When zincblende AgCl is calculated with PBE, the highest zone-centre vibration of the computed cell is 186.9 cm⁻¹.
When ordered GaSb0.25P0.75 in P-43m is calculated with PBEsol, the highest zone-centre vibration of the computed cell is 335.3 cm⁻¹ and the energy of mixing from GaSb and GaP in the F-43m structure is 60.43 meV/atom.
When C3Ge3Si2 in R3m is calculated with optB88-vdW, the highest zone-centre vibration of the computed cell is 647.4 cm⁻¹ and the energy of mixing from Si5C3 and Ge5C3 in the P-43m structure is 45.76 meV/atom.
When ordered PbTe0.5S0.5 in P4/mmm is calculated with PBEsol, the highest zone-centre vibration of the computed cell is 109.3 cm⁻¹.
We ran PET-MAD-S 1.6 (machine-learned potential) on cubic SeZn and found that its highest zone-centre vibration of the computed cell is 210.9 cm⁻¹.
We ran r2SCAN on Cd4Se3S in P-43m and found that its highest zone-centre vibration of the computed cell is 254.7 cm⁻¹ and its energy of mixing from CdS and CdSe in the F-43m structure is 4.109 meV/atom.
We ran PBEsol on rutile ZnF2 in P42/mnm and found that its highest zone-centre vibration of the computed cell is 507.3 cm⁻¹.
When Zr2SnGeO8 in I-42m is calculated with rigid-ion Morse (force field), the highest zone-centre vibration of the computed cell is 884.0 cm⁻¹.
When potassium indium selenide (KInSe2) in I-42d is calculated with MACE-MPA-0 (machine-learned potential), the highest zone-centre vibration of the computed cell is 206.2 cm⁻¹.
When BaSrTiSnO6 in I-4 is calculated with PBEsol, the highest zone-centre vibration of the computed cell is 772.8 cm⁻¹.
When LiNaNbO6Ta in C2 is calculated with MACE-MPA-0 (machine-learned potential), the highest zone-centre vibration of the computed cell is 727.5 cm⁻¹.
We ran PBEsol+D3(BJ) on Sn3SiC4 in P-43m and found that its highest zone-centre vibration of the computed cell is 710.2 cm⁻¹ and its energy of mixing from SnC and SiC in the F-43m structure is 59.57 meV/atom.
We ran PBEsol on ordered Al0.25In0.75N in Pm-3m and found that its highest zone-centre vibration of the computed cell is 543.4 cm⁻¹.
When cesium rubidium tin iodide (CsRbSnI6) in F-43m is calculated with PBEsol, the highest zone-centre vibration of the computed cell is 158.3 cm⁻¹.
We ran PBEsol on Ga3AsN2 in Cmc21 and found that its highest zone-centre vibration of the computed cell is 597.5 cm⁻¹ and its energy of mixing from GaN and GaAs in the P63mc structure is 154.9 meV/atom.
When Ca3PbI8 in P-3m1 is calculated with PET-MAD-S 1.6+D3(BJ) (machine-learned potential), the highest zone-centre vibration of the computed cell is 210.4 cm⁻¹ and the energy of mixing from PbI2 and CaI2 in the P-3m1 structure is -2.658 meV/atom.
We ran SevenNet-l3i5 (machine-learned potential) on GeMg4O4Se4Sn in Cm and found that its highest zone-centre vibration of the computed cell is 739.9 cm⁻¹.
We ran PBEsol on YAlO3 in R-3c and found that its highest zone-centre vibration of the computed cell is 763.4 cm⁻¹.
We ran PBE on Al2SbAs in P-4m2 and found that its highest zone-centre vibration of the computed cell is 359.9 cm⁻¹.
When Cu4SO in P-43m is calculated with r2SCAN, the highest zone-centre vibration of the computed cell is 597.2 cm⁻¹, the Poisson's ratio (Hill average) is 0.487, the longitudinal speed of sound in a polycrystal is 4.330 km/s, the transverse speed of sound in a polycrystal is 0.689 km/s and the elastic Debye temperature is 93.41 K.
When hafnium scandium nitride (Hf3ScN4) in Pm-3m is calculated with r2SCAN, the highest zone-centre vibration of the computed cell is 512.1 cm⁻¹ and the energy of mixing from HfN and ScN in the Fm-3m structure is -53.83 meV/atom.
When magnesium hafnium oxide (MgHfO3) in R3c is calculated with PBE, the highest zone-centre vibration of the computed cell is 742.8 cm⁻¹.
When BeCd2Te3 in Imm2 is calculated with PBEsol, the highest zone-centre vibration of the computed cell is 454.1 cm⁻¹.
When Cs3FS in Pm-3m is calculated with SevenNet-0+D3(BJ) (machine-learned potential), the highest zone-centre vibration of the computed cell is 252.4 cm⁻¹.